First-principles data

| Crystal | Symmetry | Case | Functional | Remark | Result |
|---|---|---|---|---|---|
| (110)-oriented cubic EuHg surface | Pm-3m, cubic | 13.4 Å thick layer | HSE06 | doubtful: it includes the strain energy of another functional's geometry | surface energy σ 0.56 J/m^2 |
| tetragonal La2CdZnAs2O2 | P-4m2, tetragonal | neutral O interstitial, simulation box of 32 atoms | r2SCANh+SOC | - | calculated max. energy gap near EF 1.913 eV; calculated energy of the lowest unoccupied state relative to the highest occupied state 1.913 eV |
| (110)-oriented tetragonal Ag4CuZn5 surface | P4/mmm, tetragonal | 4.2 Å thick layer | PBEsol | doubtful | density of states N(E) averaged over approximately EF ± 0.2 eV 0.302 states/eV per atom |
| (101)-oriented tetragonal La2Sc4Ge3O2 surface | I4/mmm, tetragonal | 4.2 Å thick layer | r²SCAN | - | density of states N(E) averaged over approximately EF ± 0.2 eV 0.799 states/eV per atom |